Calculated properties

PBEsol predicts that TiSiO4 (titanium orthosilicate) (Cmmm, #65) (-2.25% isotropic strain within the (010) plane) has a longest center-to-vertex distance in the Ti coordination polyhedron of 1.996 Å and a strain along the (010) plane normal of 0.467 %. PBE predicts that TaTi (Cmmm, #65) (+0.5% isotropic strain within the (010) plane) has a longest center-to-vertex distance in the Ti coordination polyhedron of 2.855 Å and a strain along the (010) plane normal of -0.548 %. PBEsol predicts that ordered Hf0.5Ti0.5Si (P2_1/m, #11) (+1.6% isotropic strain within the (001) plane) has a longest center-to-vertex distance in the Ti coordination polyhedron of 2.838 Å and a strain along the (001) plane normal of -1.320 %. PBEsol predicts that ZrTiO4 (Pmn21) (+0.8% biaxial strain in the (010) plane) has a longest center-to-vertex distance in the Ti coordination polyhedron of 2.010 Å and a strain along the (010) plane normal of -0.900 %. PBE predicts that Ti2LaKO6 (Amm2, #38) has a longest center-to-vertex distance in the Ti coordination polyhedron of 2.088 Å. PBEsol gives VTiO4 (Pc, #7) (uniaxial [010] strain of -2.25%) a longest center-to-vertex distance in the Ti coordination polyhedron of 2.116 Å and a mean transverse normal strain of 0.835 %. PBEsol gives TiTa5C6 (C2/m, #12) (+2.4% isotropic strain within the (001) plane) a longest center-to-vertex distance in the Ti coordination polyhedron of 2.254 Å and a strain along the (001) plane normal of -1.524 %. PBE gives TiSi2O6 (C222) (-0.8% uniaxial strain along [010]) a longest center-to-vertex distance in the Ti coordination polyhedron of 1.813 Å and a mean transverse normal strain of 0.257 %. r²SCAN gives TiWSi2 (Pmm2, #25) a longest center-to-vertex distance in the Ti coordination polyhedron of 3.067 Å. r²SCAN gives Ti2ZrPb3O9 (Pmm2, #25) a longest center-to-vertex distance in the Ti coordination polyhedron of 2.025 Å. r²SCAN predicts that Mo4TaTi (P2/m, #10) (+1.5% isotropic strain within the (001) plane) has a longest center-to-vertex distance in the Ti coordination polyhedron of 3.178 Å and a strain along the (001) plane normal of -1.439 %. r²SCAN gives NbV2TiO8 (Cmmm, #65) (+2.4% isotropic strain within the (100) plane) a longest center-to-vertex distance in the Ti coordination polyhedron of 1.992 Å and a strain along the (100) plane normal of -0.778 %.